Computed values

## MoPt6Zn [P4/mmm]
HSE06 results
lowest q = 0 optical phonon frequency ν_opt (minus sign if imaginary): 89.10 cm-1

## GaAl3P4 [P3m1]
PBEsol results
lowest q = 0 optical phonon frequency ν_opt (minus sign if imaginary): 70.06 cm-1
one-third of the trace of the high-frequency dielectric tensor: 8.910
long-wavelength index of refraction (isotropic average): 2.985
Δn (n_e − n_o): 0.052

## Zn2SSe [I-42d]
r²SCAN results
lowest q = 0 optical phonon frequency ν_opt (minus sign if imaginary): 79.75 cm-1

## CaMg2P2 [P-3m1], uniaxial strain ∥ [0001]: -2.4%
r²SCAN results
lowest q = 0 optical phonon frequency ν_opt (minus sign if imaginary): 173.2 cm-1
Tr(κ_L)/3 at 300 K: 9.823 W/(m·K)
phonon thermal conductivity perpendicular to the c-axis at 300 K: 10.02 W/(m·K)
lattice thermal conductivity in the c direction at 300 K: 9.431 W/(m·K)
mean phonon thermal conductivity κ_ph at 300 K, excluding phonon-isotope scattering: 10.12 W/(m·K)